First-principles data

[OFR2] Zr₃Pt₂RuZn₃ (space group P6̄2m): density of states within about 0.2 eV of the Fermi level = 0.739 states/eV per atom